Formula; Symmetry; Case; Method; Remark; Result
Ag2BInS4; I-4; -; HSE; -; "electronic permittivity 6.22; refractive index 2.49; birefringence 0.034; reflectance below the gap 0.183; electronic polarisability 24.5 Å³ per formula unit"
rocksalt SeSr; -; free carriers (electrons); r2SCAN with spin–orbit coupling; -; "highest power factor over relaxation time (300 K) 10 ×10¹⁰ W/(m K² s); highest power factor over relaxation time (600 K) 29 ×10¹⁰ W/(m K² s); highest power factor over relaxation time (900 K) 51 ×10¹⁰ W/(m K² s)"
As2Ba2Mn; Ibam; -; r2SCAN+rVV10; -; "highest mode slope 7.3 cm-1/GPa; highest mode Gruneisen parameter 1.48; least Gruneisen parameter of modes from 50 cm-1 0.4; bulk modulus 43 GPa"
Ga2Se2Te2Zn; P1; at 600 K; r2SCAN+rVV10; -; "frequency below which heat is carried in 100 nm grains (50%) 43 cm-1; frequency below which heat is carried in 100 nm grains (90%) 78 cm-1"
CuGd3S7Sn; P63; -; r²SCAN; -; "rms displacement at 298 K (Gd, c) 0.106 Å; rms displacement at 298 K (Gd, perpendicular to c) 0.095 Å; rms displacement at 298 K (Cu, c) 0.170 Å; rms displacement at 298 K (Cu, perpendicular to c) 0.096 Å; rms displacement at 298 K (Sn, c) 0.079 Å; rms displacement at 298 K (Sn, perpendicular to c) 0.099 Å"
LaAs2; P21/c; -; r2SCAN+rVV10; -; "mean phonon frequency (La) 114 cm-1; mean phonon frequency (As) 150 cm-1"
Zr2InN; P63/mmc; -; r²SCAN; -; "thermal pressure at 300 K (a) 3.6 MPa/K; thermal pressure at 300 K (b) 3.6 MPa/K; thermal pressure at 300 K (c) 3.0 MPa/K"
CsIn(HPO4)2; P-1; -; HSE; -; "electronic permittivity 2.56; refractive index 1.60; birefringence 0.025; reflectance below the gap 0.053; electronic polarisability 15.1 Å³ per formula unit"
RbLiS; P4/nmm; -; HSE; -; "electronic permittivity 3.49; refractive index 1.87; birefringence 0.033; reflectance below the gap 0.092; electronic polarisability 7.65 Å³ per formula unit"
CuAl3P2Se2; P-4m2; -; r²SCAN; -; "compliances at 0 K (S11 + S12) 8.87 1/TPa; compliances at 0 K (S13) -4.86 1/TPa; compliances at 0 K (S33) 14.3 1/TPa"
ScVO4; Cmcm; -; r²SCAN; -; highest polar longitudinal frequency 1016 cm-1
MgO24Pt3S6; R3; -; HSE; -; "electronic permittivity 3.44; refractive index 1.85; birefringence 0.020; reflectance below the gap 0.089; electronic polarisability 46.9 Å³ per formula unit"
FeNi2O12P3Sr; Imma; at 600 K; r2SCAN+U; -; "cubic forces at classical thermal displacements percent of harmonic 19; four phonon percent of heat carrying phonons scattering 12; tunnelling percent of conductivity 21"
Sr6GeO8; Fm-3m; -; r²SCAN; without LO-TO splitting; highest zone-center phonon 494 cm-1
F7InMnZr; Cmcm; -; r2SCAN+U; -; bulk modulus 67 GPa
Mg4SSe3; Pm-3m; hole transport; HSE06 with spin–orbit coupling; -; "highest power factor over relaxation time (300 K) 12 ×10¹⁰ W/(m K² s); highest power factor over relaxation time (600 K) 41 ×10¹⁰ W/(m K² s); highest power factor over relaxation time (900 K) 79 ×10¹⁰ W/(m K² s)"
F6PdSi; R-3; at 300 K; r²SCAN; -; "lattice thermal conductivity within one 100 nm grain (a) 4.5 W/(m K); lattice thermal conductivity within one 100 nm grain (b) 4.5 W/(m K); lattice thermal conductivity within one 100 nm grain (c) 5.5 W/(m K)"
SrScSi4N7; P63mc; holes; HSE06 with spin–orbit coupling; -; "Seebeck coefficient at 300 K (doping 1e+18 per cm³) 694 μV/K; Seebeck coefficient at 300 K (doping 1e+19 per cm³) 496 μV/K; Seebeck coefficient at 300 K (doping 1e+20 per cm³) 299 μV/K; Seebeck coefficient at 300 K (doping 1e+21 per cm³) 108 μV/K"
ZrSe3; P21/m; -; r2SCAN+rVV10; -; isochoric specific heat at 298 K 0.288 J/(g K)
CrMg3N4; Pmn21; -; r²SCAN; -; mean longitudinal polar phonon 83 meV
Au2CuInO6; C2/c; -; r2SCAN with spin–orbit coupling; "The undoped crystal's own electrons and holes change the coefficient by 10 μV/K or more up to 10¹⁹ per cm³ at 600 K and up to 10²⁰ at 900 K, and the second set's often at heavier doping and lower temperature too. Those values, of which some even have their sign reversed, hang on the gap, and on giving electrons and holes the same relaxation time. r2SCAN usually makes a gap too narrow. HSE06 gives these bands a gap of 1.81 eV; The holes are so heavy that they may hop rather than move in bands, which the calculation assumes"; "undoped Seebeck coefficient with scattering by density of states (600 K) -444 μV/K; undoped Seebeck coefficient with scattering by density of states (900 K) -269 μV/K"
BiO6ScZn2; R3; at 600 K; r²SCAN; -; "lattice thermal conductivity (a) 1.9 W/(m K); lattice thermal conductivity (b) 1.9 W/(m K); lattice thermal conductivity (c) 2.0 W/(m K)"
CdPo; F-43m; -; r2SCAN+rVV10; -; strongest Raman line 124 cm-1
BiCs3; Fm-3m; -; HSE06 with spin–orbit coupling; -; "undoped conductivity over relaxation time (300 K) 5.9e-05 ×10¹⁸ per Ω m s; undoped conductivity over relaxation time (600 K) 0.029 ×10¹⁸ per Ω m s; undoped conductivity over relaxation time (900 K) 0.29 ×10¹⁸ per Ω m s"